A neutral v_N center (site 2 of 3) in Ti₈C₃N₄ (No. 12) (vs. pure elements, 30 atoms/cell) was studied in OFR2 (remark: doubtful: it includes the strain energy of another functional's geometry), where its formation energy equals 5.18 eV.

Within PBEsol, a neutral La vacancy in CaLa2CoBi (P4/mmm) (30-atom cell, from the pure elements) is found to have a formation energy of 1.71 eV.

Within PET-MAD-S 1.6 (machine-learned potential), a neutral Tiᵢ center in Zr₃Ti₂Pt₃ (No. 193) (vs. pure elements, 32 atoms/cell) is found to have a formation energy of 2.27 eV.

Within HSE06+D3(BJ), a neutral In_Te center (site 2 of 3) in In₈Te₃Se₃S₂ (No. 6) (vs. pure elements, 32 atoms/cell) (remark: doubtful: it includes the strain energy of another functional's geometry) is found to have a formation energy of 2.78 eV.

Within HSE06, a neutral Ge vacancy in YLuGe2O7 (C2) (33-atom cell, from the pure elements) (remark: doubtful: it includes the strain energy of another functional's geometry) is found to have a formation energy of 12.75 eV.

A neutral Ag interstitial in AuAg12Sn6 (R-3) (38-atom cell, from the pure elements) was studied in r2SCAN, where its formation energy equals -0.14 eV.

A neutral v_Hg center (site 2 of 3) in Hg₃ZnSe₂Te₂ (No. 6) (vs. pure elements, 32 atoms/cell) was studied in r2SCAN+SOC (remark: doubtful: it includes the strain energy of another functional's geometry), where its formation energy equals 1.15 eV.

A neutral Hᵢ center in CrZrCN (No. 160) (vs. pure elements, 28 atoms/cell) was studied in PBEsol (remark: not the ground state; doubtful), where its formation energy equals 0.66 eV.

A neutral Ga_In center in InGa₂Te₄ (No. 82) (vs. pure elements, 35 atoms/cell) was studied in AM05 (remark: doubtful: it includes the strain energy of another functional's geometry), where its formation energy equals -0.05 eV.

A neutral Se vacancy in a sheet of PdSeO3 (40-atom cell, from the pure elements) was studied in r2SCAN, where its formation energy equals 3.28 eV.

A neutral v_O center in NaNiO₆I (No. 149) (vs. pure elements, 27 atoms/cell) was studied in r2SCAN+rVV10 (remark: doubtful: it includes the strain energy of another functional's geometry), where its formation energy equals 2.12 eV.

A neutral v_Se center (site 2 of 3) in CsKSe₅ (No. 8) (vs. pure elements, 28 atoms/cell) was studied in HSE06 (remark: doubtful: it includes the strain energy of another functional's geometry), where its formation energy equals 0.47 eV.

A neutral v_Sn center in ordered Sn₀.₁Si₀.₉ (No. 82) (40-atom host supercell, Sn-rich regime) was studied in vdW-DF-C09 (remark: doubtful: it includes the strain energy of another functional's geometry), where its formation energy equals 3.53 eV.

A neutral v_Zn center (next to 1 Ir, 1 La and 12 Zn) in LaIrZn₁₁ (No. 2) (vs. pure elements, 26 atoms/cell) was studied in SevenNet-l3i5 (machine-learned potential), where its formation energy equals 0.69 eV.

Within MACE-MPA-0 (machine-learned potential), a neutral Pb_Te center (site 2 of 3) in Pb₇STe₆ (No. 2) (vs. pure elements, 28 atoms/cell) is found to have a formation energy of 1.81 eV.

Within r2SCAN, a neutral v_Pd center in WPd₂Ag (No. 123) (vs. pure elements, 32 atoms/cell) is found to have a formation energy of 2.15 eV.

Within r2SCAN+D3(BJ)-ATM, a neutral v_O center (site 6 of 6) in SrBiNO₅ (No. 1) (vs. pure elements, 32 atoms/cell) is found to have a formation energy of 1.37 eV.

Within HSE06, a neutral Pd_Ti center in TiPd₅Si (No. 123) (vs. pure elements, 28 atoms/cell) (remark: doubtful: it includes the strain energy of another functional's geometry) is found to have a formation energy of 2.08 eV.

A neutral Mo vacancy (next to 6 C) in NbMo3C2N2 (P-6m2) (32-atom cell, from the pure elements) was studied in mBEEF (remark: doubtful: it includes the strain energy of another functional's geometry), where its formation energy equals 5.94 eV.

Within LDA, a neutral v_Mo center (site 2 of 2) in MoNCl₃ (No. 2) (vs. pure elements, 40 atoms/cell) (remark: doubtful: it includes the strain energy of another functional's geometry) is found to have a formation energy of 6.90 eV.

Within PET-OMat-S+D3(BJ) (machine-learned potential), a neutral Seᵢ center in HfZr₃S₄Se₄ (No. 1) (vs. pure elements, 24 atoms/cell) is found to have a formation energy of 1.64 eV.

A neutral Kᵢ center in KGaCr₂O₈ (No. 12) (vs. pure elements, 36 atoms/cell) was studied in PBEsol, where its formation energy equals -1.93 eV.

Within r2SCAN+D3(BJ), a neutral Oᵢ center in Hg₂Zn₃Se₂Te₃ (No. 8) (vs. pure elements, 30 atoms/cell) (remark: doubtful: it includes the strain energy of another functional's geometry) is found to have a formation energy of -0.41 eV.

Within r2SCAN, a neutral Nᵢ center in Hf₆TiN₇ (No. 148) (vs. pure elements, 28 atoms/cell) (remark: doubtful) is found to have a formation energy of 3.11 eV.